Computed values

Q: What does PET-OMat-S (machine-learned potential) give for europium hydride bromide (EuHBr) (P4/nmm)?
A: The E_form is -1.4 eV per atom.

Q: What does DFT (LDA) give for Ga8NAs7 (R3) (remark: doubtful: it includes the strain energy of another functional's geometry)?
A: The E_form is -0.2 eV per atom.

Q: What does DFT-PBEsol give for BaMg2Ge2 (barium magnesium germanide) (I4/mmm)?
A: The E_form is -0.5 eV per atom.

Task: estimate the GAM result for Ba3MoWO9 (R3c) (remark: doubtful: it includes the strain energy of another functional's geometry).
Answer: E_form -2.2 eV per atom

Task: estimate the PET-OMat-S (machine-learned potential) result for AgInZrTe3 (silver indium zirconium telluride) (P2_1/m).
Answer: E_form -0.5 eV per atom

Task: estimate the DFT-PBEsol result for Ti2CoIn (C2/m).
Answer: E_form -0.3 eV per atom

Q: What does SevenNet-0 (machine-learned potential) give for the Pd-Pt compound PdPt6 (C2/m)?
A: The E_form is 0.0 eV per atom.

Q: What does DFT-r2SCAN give for the Ti-Fe-Rh compound TiFe2Rh (F-43m) (remark: doubtful: it includes the strain energy of another functional's geometry)?
A: The E_form is -0.3 eV per atom.

Task: estimate the r2SCAN-L result for MoRu2Si (molybdenum ruthenium silicide) (P4/mmm) (remark: doubtful: it includes the strain energy of another functional's geometry).
Answer: E_form -0.3 eV per atom

Task: estimate the DFT-r2SCAN result for WTi2O6 (P-31m).
Answer: E_form -2.8 eV per atom

Q: What does DFT-HSE06 give for NbW3Al2N6 (niobium tungsten aluminum nitride) (R3)?
A: The E_form is -0.5 eV per atom.

Q: What does DFT-PBEsol give for Ti2NiP (P21/m)?
A: The E_form is -0.9 eV per atom.

Task: estimate the DFT-HSE06 result for Zr4GeSi (P4/mcc) (remark: doubtful: it includes the strain energy of another functional's geometry).
Answer: E_form -0.9 eV per atom

Q: What does WC give for zinc metatitanate (ZnTiO3) (Cmc2_1) (remark: doubtful: it includes the strain energy of another functional's geometry)?
A: The E_form is -2.5 eV per atom.
When ZnTiO3 (R-3) is measured, the formation enthalpy is -309.1 kcal/mol (298 K).

Task: estimate the DFT-r2SCAN result for the La-Cu-In compound LaCuIn3 (I4mm).
Answer: E_form -0.5 eV per atom

Task: estimate the rVV10 result for PbSnS2 (lead tin sulfide) (P2_1/c).
Answer: E_form -0.6 eV per atom

Task: estimate the PET-MAD-S 1.6 (machine-learned potential) result for La3YPo4 (Pm-3m).
Answer: E_form -1.4 eV per atom

Task: estimate the SevenNet-0 (machine-learned potential) result for MgPdGa (P-62m).
Answer: E_form -0.6 eV per atom

Q: What does MACE-MPA-0 (machine-learned potential) give for ZrFe4SiGe (Cmmm)?
A: The E_form is -0.4 eV per atom.

Task: estimate the vdW-DF-cx result for HfZrTaS6 (hafnium zirconium tantalum sulfide) (P312) (remark: doubtful: it includes the strain energy of another functional's geometry).
Answer: E_form -1.6 eV per atom

Q: What does rMS-RPBEl give for the Y-Zn-In-Ga compound Y2Zn8InGa (Immm) (remark: doubtful: it includes the strain energy of another functional's geometry)?
A: The E_form is -0.3 eV per atom.

Q: What does rev-vdW-DF2 give for the La-Pt-Pd-In compound LaPtPdIn (R3m) (remark: doubtful: it includes the strain energy of another functional's geometry)?
A: The E_form is -0.8 eV per atom.

Task: estimate the r2SCAN+D3(BJ) result for NbSn2Se6 (niobium tin selenide) (C2/m).
Answer: E_form -0.6 eV per atom

Task: estimate the TM result for Hf2MoSi2 (hafnium molybdenum silicide) (P4/mbm) (remark: doubtful: it includes the strain energy of another functional's geometry).
Answer: E_form -0.9 eV per atom